Computed values

Cu<sub>4</sub>LiMn<sub>7</sub> [Pmm2, no. 25]; PBEsol (remark: doubtful); density 7.981 g/cm³; mean distance to the nearest neighbour 2.433 Å; lattice constant a 2.501 Å; lattice constant b 7.606 Å; lattice constant c 7.062 Å; mean distance from the Mn site to its 12 nearest neighbours 2.502 Å
Al<sub>5</sub>Co<sub>2</sub>Ta [I4/mmm, no. 139]; r²SCAN; density 6.675 g/cm³; mean distance to the nearest neighbour 2.475 Å; lattice constant a 3.893 Å; lattice constant c 14.24 Å; mean distance from the Co site to its 12 nearest neighbours 2.543 Å
PdNiZr<sub>4</sub>P<sub>2</sub> [Pm, no. 6]; r²SCAN; density 7.039 g/cm³; mean distance to the nearest neighbour 2.551 Å; lattice constant a 5.317 Å; lattice constant b 3.690 Å; lattice constant c 7.589 Å; β of the conventional cell 110.3 °
tin ditelluride (SnTe<sub>2</sub>) [P2<sub>1</sub>/c, no. 14]; r2SCAN+D3(BJ); density 5.585 g/cm³; mean distance to the nearest neighbour 2.777 Å; lattice constant a 7.306 Å; lattice constant b 8.733 Å; lattice constant c 7.315 Å; β of the conventional cell 107.7 °
Cd2ZnSb2 [P3m1]; PBEsol; density 7.109 g/cm³; mean distance to the nearest neighbour 2.860 Å; lattice constant a 4.374 Å; lattice constant c 7.524 Å; mean distance from the Cd site to its first shell of neighbours 2.971 Å
MnTiTa [Imma, no. 74]; PBEsol; density 10.82 g/cm³; mean distance to the nearest neighbour 2.585 Å; lattice constant a 4.921 Å; lattice constant b 5.157 Å; lattice constant c 6.866 Å; mean distance from the Ti site to its 6 nearest neighbours 2.509 Å
ZnRbCsH<sub>4</sub> [Cmcm, no. 63]; PBEsol; density 4.083 g/cm³; mean distance to the nearest neighbour 2.132 Å; lattice constant a 5.777 Å; lattice constant b 14.05 Å; lattice constant c 5.769 Å; mean distance from the Zn site to its 6 nearest neighbours 1.938 Å
PbAgI<sub>3</sub> [Cmcm, no. 63]; r²SCAN; density 6.264 g/cm³; mean distance to the nearest neighbour 3.116 Å; lattice constant a 4.325 Å; lattice constant b 14.49 Å; lattice constant c 11.77 Å; mean distance from the Ag site to its 8 nearest neighbours 3.432 Å
La5ScP6 [C2/m]; r²SCAN; density 4.851 g/cm³; mean distance to the nearest neighbour 2.905 Å; lattice constant a 7.296 Å; lattice constant b 12.63 Å; lattice constant c 7.292 Å; β of the conventional cell 109.5 °
In<sub>3</sub>CuAuCo [P-3m1, no. 164]; r²SCAN; density 9.486 g/cm³; mean distance to the nearest neighbour 2.568 Å; lattice constant a 4.184 Å; lattice constant c 15.34 Å; mean distance from the In site to its 6 nearest neighbours 2.738 Å
MnFrAs [P4/nmm, no. 129]; PBEsol; density 6.445 g/cm³; mean distance to the nearest neighbour 2.838 Å; lattice constant a 4.177 Å; lattice constant c 10.42 Å; mean distance from the As site to its 4 nearest neighbours 2.489 Å
Sn2Ge2As3P [C2]; r²SCAN; density 5.343 g/cm³; mean distance to the nearest neighbour 2.485 Å; lattice constant a 10.86 Å; lattice constant b 6.805 Å; lattice constant c 6.720 Å; β of the conventional cell 127.0 °
AlW<sub>5</sub> [C2/m, no. 12]; r²SCAN; density 16.67 g/cm³; mean distance to the nearest neighbour 2.701 Å; lattice constant a 9.902 Å; lattice constant b 3.159 Å; lattice constant c 6.367 Å; β of the conventional cell 108.9 °
Ni<sub>2</sub>PtFeCo<sub>2</sub> [P4mm, no. 99]; PBEsol; density 11.71 g/cm³; mean distance to the nearest neighbour 2.478 Å; lattice constant a 2.558 Å; lattice constant c 10.54 Å; mean distance from the Co site to its 12 nearest neighbours 2.518 Å
InMnY [C2/m, no. 12]; r²SCAN; density 6.747 g/cm³; mean distance to the nearest neighbour 2.596 Å; lattice constant a 13.76 Å; lattice constant b 3.566 Å; lattice constant c 5.329 Å; β of the conventional cell 103.1 °
inverse Heusler GaFeTi<sub>2</sub>; PBEsol; density 6.811 g/cm³; mean distance to the nearest neighbour 2.597 Å; lattice constant a 5.998 Å; mean distance from the Ti site to its 8 nearest neighbours 2.597 Å